Computed values

| Compound | Symmetry | System | Theory | Remark | Formation energy per atom [eV/atom] |
|---|---|---|---|---|---|
| TaTi₃Si₄ (tantalum titanium silicide) | Pm | - | DFT (LDA) | - | -0.80 |
| Si₈C₇Ge | Pm | - | DFT (r2SCAN) | doubtful: it includes the strain energy of another functional's geometry | -0.09 |
| VReS₃Se | P3m1 | - | PBE+D3(BJ) | - | -0.66 |
| Cu6InBi | Pmm2 | - | DFT-PBEsol | doubtful: it includes the strain energy of another functional's geometry | 0.09 |
| Hf4CN3 | Cmmm | - | DFT-PBEsol | - | -1.77 |
| CaGa2P2 | R-3m | - | PET-MAD-S 1.6 (machine-learned potential) | - | -0.81 |
| V₂FeB₂ (vanadium iron boride) | Pmc2₁ | - | DFT-PBE | - | -0.66 |
| intermetallic AuCu₃Sn₄ | P-6m2 | - | DFT-PBEsol | - | -0.11 |
| Al3Ga2P3As2 | R3m | - | DFT-PBEsol | - | -0.45 |
| BaSrHfTiO6 | F-43m | - | DFT (r2SCAN) | - | -3.53 |
| ordered Sn₀.₂₅Ge₀.₁₂₅Si₀.₆₂₅ | Cmm2 | - | SCAN | doubtful: it includes the strain energy of another functional's geometry | 0.13 |
| intermetallic AuGaAl | R-3m | - | PET-OMat-S (machine-learned potential) | - | -0.34 |
| ordered CuCl₀.₅I₀.₅ | R-3m | - | DFT (LDA) | - | -0.25 |
| GaAl₆As₇ (gallium aluminum arsenide) | R3m | - | PET-MAD-S 1.6 (machine-learned potential) | - | -0.59 |
| Pb2TeS | P4/mmm | - | DFT-PBE | - | -0.45 |
| KRbFe₄As₄ (potassium rubidium iron arsenide) | Cmmm | - | DFT-PBE | - | -0.28 |
| CaCo₂CO | Fmmm | - | DFT-PBE | - | -0.42 |
| Os4Cd3Si3 | C2/m | - | DFT-PBEsol | - | 0.06 |
| Ta2TiCN2 | Pm | - | DFT (r2SCAN) | - | -1.05 |
| ordered WS₁.₅Se₀.₅ | P-6m2 | P-6m2 site ordering, fraction of unlike pairs = 20% | BLYP | doubtful: it includes the strain energy of another functional's geometry | -0.74 |
| PbSrHf₂O₆ (lead strontium hafnium oxide) | P4/mmm | - | DFT-PBE | doubtful: it includes the strain energy of another functional's geometry | -2.97 |
| PdNiSi2 | Pmn21 | - | DFT-PBEsol | - | -0.56 |
| intermetallic NiAgCu₂ | P4/mmm | - | rSCAN | doubtful: it includes the strain energy of another functional's geometry | 0.17 |
| Mo₃RuPt₂Si₃ (molybdenum ruthenium platinum silicide) | P3m1 | - | PET-OMat-S (machine-learned potential) | - | -0.12 |